Computed values

| Crystal | Space group | Method | μ_p at 900 K from AMSET [cm² V⁻¹ s⁻¹] | Maximum p-type power factor at 900 K from AMSET [μW/(cm K²)] | Thermoelectric power from AMSET for 10¹⁹ holes/cm³ at 900 K [uV/K] | ZT_max (p-type, T = 900 K, κ_ph assumed) | AMSET hole mobility along the second-best axis at 900 K [cm² V⁻¹ s⁻¹] | 1/τ_POP (holes, pure crystal, 900 K) [per ps] |
|---|---|---|---|---|---|---|---|---|
| MgSb4Te7 | P-3m1, no. 164 | AMSET without the carriers' screening of phonons (r2SCAN's bands fitted to HSE06's, with spin-orbit coupling) | 24 | 6.3 | 49 | 0.34 | 31 | 119.7 |
| PSr | P-62m, no. 189 | AMSET without the carriers' screening of phonons (r2SCAN's bands fitted to HSE06's, with spin-orbit coupling) | 6 | 5.8 | 437 | 0.42 | 4 | 366.8 |
| ordered Mg0.2Cd0.8S | I-4, no. 82 | AMSET without the carriers' screening of phonons (r2SCAN's bands fitted to HSE06's, with spin-orbit coupling) | 3 | 13.3 | 558 | 0.79 | 3 | 425.6 |
| BaCu2Se2 | Pnma | AMSET without the carriers' screening of phonons (r2SCAN's bands fitted to HSE06's, with spin-orbit coupling) | 7 | 5.7 | 403 | 0.35 | 5 | 298.8 |
| ordered Cd0.5Zn0.5GeP2 | I-4, no. 82 | AMSET without the carriers' screening of phonons (r2SCAN's bands fitted to HSE06's, with spin-orbit coupling) | 47 | 57.2 | 486 | 2.05 | 45 | 57.6 |
| BMgNaO3 | C2/c, no. 15 | AMSET without the carriers' screening of phonons (r2SCAN's bands fitted to HSE06's, with spin-orbit coupling) | 1 | 2.5 | 557 | 0.21 | 1 | 1430.9 |
| lead hexaselenohypodiphosphate (Pb2P2Se6) | P2_1/c, no. 14 | AMSET without the carriers' screening of phonons (r2SCAN's bands fitted to HSE06's, with spin-orbit coupling) | 1 | 2.6 | 577 | 0.22 | 0.0 | 954.8 |
| Bi3S6Sc | R-3, no. 148 | AMSET without the carriers' screening of phonons (r2SCAN's bands fitted to HSE06's, with spin-orbit coupling) | 1 | 3.8 | 562 | 0.31 | 1 | 581.6 |
| NaSrAs | P-62m | AMSET without the carriers' screening of phonons (r2SCAN's bands fitted to HSE06's, with spin-orbit coupling) | 3 | 4.7 | 458 | 0.29 | 1 | 518.2 |
| chalcopyrite MgP2Sn | - | AMSET without the carriers' screening of phonons (r2SCAN's bands fitted to HSE06's, with spin-orbit coupling) | 15 | 30.3 | 511 | 1.38 | 15 | 127.5 |
| BiSe3Y | R3m, no. 160 | AMSET without the carriers' screening of phonons (r2SCAN's bands fitted to HSE06's, with spin-orbit coupling) | 7 | 6.1 | 402 | 0.40 | 7 | 362.6 |
| BaMg2Sb2 | P-3m1, no. 164 | AMSET without the carriers' screening of phonons (r2SCAN's bands fitted to HSE06's, with spin-orbit coupling) | 18 | 11.8 | 394 | 0.68 | 19 | 192.6 |
| Al2TeSe2 | I41md | AMSET without the carriers' screening of phonons (r2SCAN's bands fitted to HSE06's, with spin-orbit coupling) | 1 | 2.6 | 564 | 0.22 | 1 | 419.4 |
| chalcopyrite magnesium germanium phosphide | - | AMSET without the carriers' screening of phonons (r2SCAN's bands fitted to HSE06's, with spin-orbit coupling) | 22 | 24.5 | 463 | 1.13 | 21 | 96.0 |
| Mg2N3Ta | Cmc2_1, no. 36 | AMSET without the carriers' screening of phonons (r2SCAN's bands fitted to HSE06's, with spin-orbit coupling) | 1 | 6.8 | 594 | 0.51 | 1 | 366.9 |